| Formula | Symmetry | Case | Theory | Remark | Result |
|---|---|---|---|---|---|
| low-density a-InGaZnO4 (ρ = 4.75 g/cm³) | - | Ga atom (bonded to 4 O; 3.44 Å from the defect) at interstitial H (charge +1; as a hydroxyl; nearest metals Zn at 2.4 Å, Zn at 2.4 Å, Ga at 2.7 Å, In at 2.9 Å and Zn at 3.4 Å) | LAK on r2SCAN geometries | such values missed their lab check; a learned potential made the glass; the sign means little, as η is near 1 | ⁷¹Ga NMR quadrupolar coupling parameter C_Q -10.5 MHz |
| silanol-terminated SiO2 (α-cristobalite, (101) face) with 4.9 single ≡Si–OH sites per nm² | - | Cl atom (bonded to Ta; Cl-Ta 2.25 Å) of intact adsorbed TaCl5, coverage 0.61 per nm² | PBEsol ΔSCF on r2SCAN+rVV10 geometries | its lab check passed, but had no case like this | Cl 2p3/2 XPS binding energy referred to the vacuum level of the surface before adsorption and calibrated to a single measured peak 205.26 eV |
| bare molybdenum(110) | - | reaction Mo(NMe2)4 → Mo(NMe2)3* + NMe2* (Mo(NMe2)4 = tetrakis(dimethylamido)molybdenum) at a full inhibitor layer of aniline (bound by aniline → C6H6N* + ½ H2; 2.6 per nm²), less one molecule per cell,, 1.54 nm² cell | r2SCAN+rVV10 | an unconfirmed saddle | min of the two reacting Mo-N distances at the TS 2.16 angstrom; transition-state Mo-N distance of the reacting pairs, longer of the two 2.82 angstrom; reacting molybdenum–molybdenum internuclear distance in the activated complex 2.94 angstrom |
| tetragonal AlTi | P4/mmm | random vacancies on the Al sublattice, 2.9 per 100 lattice sites, or 6% of the Al sites, atoms at rest, averaged over directions | PBEsol + Kubo-Greenwood | not checked against measurements; the extrapolation to zero broadening is over 20% unsure | residual resistivity ρ0 24.5 μΩ cm; concentration-normalised residual resistivity of the defects 8.3 μΩ cm per % of sites |
| SiHMe3 adsorbed on Si(110), with one H on each top Si atom | - | coverage 0.80 per nm², intact | RPBE-D3//r2SCAN+rVV10 | not checked against measurements | ΔE_ads (negative means binding) -0.29 eV |
| single Co adatom on 1 ML pseudomorphic Mo/Ru(0001) | - | - | RPBE | the same calculation in r2SCAN+rVV10 missed its lab check on metal adatoms; functionals disagree on its spin; the added element's arrangement is assumed | adsorption energy relative to the free atom (negative = bound) -4.006 eV |
| monoclinic Al7BN8 | Cm | point defect H_N, an ordered alloy, on the 2a site with 1 B + 3 Al neighbours at a mean 1.83 Å | G₀W₀@r2SCAN + r2SCAN relaxation energies | a charge may not be stable; the carriers may be the host's own; the host's gap may be too narrow; not converged with the cell's size; not checked against measurements | (−1/−2) CTL above the VBM 5.18 eV |
| gas-phase dissociative electron attachment e⁻ + HfCp2Me2 → HfCpMe2 + Cp⁻ | - | - | PBE0-D3(BJ)//ωB97X-D3(BJ) | not checked against measurements | thermochemical threshold at 0 K 2.63 eV |
| initially bare monoclinic HfO2(-111), then modified (O replaced by 2 F: 0.8 per nm²) | - | recoil ejection of HfF from the surface, kick along the outward normal to the group HfF as a whole with ligands that it shared with its neighbours, which has 5 Hf-O, 1 Hf-F and 1 F-Hf bonds to the surface and whose Hf lies 1.23 Å below the highest atom, 1.31 nm² cell at 0 K, one trajectory after a recoil of 19.28 eV | r2SCAN molecular dynamics | may be off, as the trajectory didn't conserve energy well | net restoring force F acting on the recoiling HfF at 13.57 fs 6.39 eV/Å; net restoring force F acting on the recoiling HfF at 24.88 fs 7.07 eV/Å; net restoring force F acting on the recoiling HfF at 39.9 fs 6.79 eV/Å; net restoring force F acting on the recoiling HfF at 56.87 fs 6.96 eV/Å; net restoring force F acting on the recoiling HfF at 79.72 fs 6.02 eV/Å; net restoring force F acting on the recoiling HfF at 109.13 fs 3.64 eV/Å |
| wurtzite Al0.67Sc0.33N co-doped with Hf on 4.17% of cation sites and C on 4.17% of anion sites | - | stress-free, one quasi-random Al30Sc16Hf2C2N46 cell | r2SCAN+rVV10 | - | clamped static relative permittivity perpendicular to the c axis 9.85; ε∥(0) for E ∥ c at fixed strain 14.96 |
| the aqueous conversion of [Ni(NH3)(OH)(H2O)4]⁺ (octahedral, triplet) to [Ni(NH3)(OH)(H2O)3]⁺ (square pyramidal, triplet) | - | balanced by liquid water | ωB97M-V/SMD//B3LYP-D4 with no outer waters | not checked against measurements | standard free energy change ΔG° at 25 °C 9.3 kJ/mol |
| gaseous V(NEtMe)2 | - | name: bis(ethylmethylamido)vanadium | ωB97X-D3(BJ) | - | zero-point energy 5.968 eV |